Calculated properties

Crystal  Symmetry  Functional  Result  experimental value
Ac2CrTeO8  P-1  DFT-r2SCAN  volume per atom 14.9 Å³/atom  -
ZnSb  P2_1/c  r2SCAN+rVV10  heat of formation -0.05 eV/atom  ZnSb (Pbca): formation enthalpy = -3.6 kcal/mol (298 K)
Sr2Pd4PtSn3  P-4m2  DFT-r2SCAN  first-neighbor distance r(Pd–Sn) 2.62 Å; first-neighbor distance r(Pd–Pt) 2.72 Å; first-neighbor distance r(Sr–Pd) 3.33 Å  -
Al11O15N  P1  DFT-r2SCAN  stiffness matrix element C45 -1.2 GPa; stiffness matrix element C46 11.0 GPa; stiffness matrix element C56 1.2 GPa  -
KTlPb2Cl6  R3  r2SCAN+rVV10  basal-plane hole effective mass 0.69 m_e; hole effective mass along [001] 0.94 m_e  -
SrYPt2Zn2  P-3m1  DFT-r2SCAN  per-atom electron population of the occupied Y(4d) states 2.3; centre of gravity of the occupied Y 4d states with respect to the Fermi energy -2.95 eV; per-atom electron population of the occupied Pt(5d) states 9.3; centre of gravity of the occupied Pt 5d states with respect to the Fermi energy -3.19 eV; per-atom electron population of the occupied Zn(3d) states 10; centre of gravity of the occupied Zn 3d states with respect to the Fermi energy -7.43 eV  -
BaAu7Ge2  Cmmm  DFT-r2SCAN  avg. Bader charge (Ba) 1.43 e; avg. Bader charge (Au) -0.34 e; avg. Bader charge (Ge) 0.47 e  -
YZn11Ge  C2/m  DFT-r2SCAN  stiffness matrix element C11 113 GPa; stiffness matrix element C12 59.6 GPa; stiffness matrix element C13 63.4 GPa; stiffness matrix element C22 153 GPa; stiffness matrix element C23 62.7 GPa; stiffness matrix element C33 152 GPa  -
Na2MnScS4  P2/m  DFT-r2SCAN  volume per atom 19.3 Å³/atom  -
Mn2CrSe4  P-1  DFT-r2SCAN  avg. Bader charge (Mn) 1.16 e; avg. Bader charge (Cr) 1.24 e; avg. Bader charge (Se) -0.89 e  -
La6Co2N  C2/m  r2SCAN+rVV10  volume per atom 28.8 Å³/atom  -
BaCuPuS3  Cmcm  DFT-r2SCAN  volume per atom 24.0 Å³/atom  -
Ca2IrCu3Ga4  P-4m2  DFT-r2SCAN  imaginary part of the interband dielectric function at 3 eV 7.0; imaginary part of the interband dielectric function at 5 eV 6.8  -
La2MgAu4Al3  P-4m2  DFT-r2SCAN  intensity reflection coefficient at 450 nm 48 %; intensity reflection coefficient at 550 nm 56 %; intensity reflection coefficient at 633 nm 57 %; intensity reflection coefficient at 650 nm 58 %  -
SrIn2Ga  P4/nmm  DFT-r2SCAN  bare Drude plasma energy 4.48 eV; minimum unscreened ħω_p over polarizations 2.66 eV; energy of the lowest plasmon mode 11.35 eV; −Re(ε)/Im(ε) at a wavelength of 633 nm 0.15; solar absorptance αs (opaque) 38 %; fraction of daylight transmitted by a 10-nm-thick film 15 %  -
Ba2MgZrS5  Cmc2_1  r2SCAN+rVV10  volume per atom 25.3 Å³/atom  -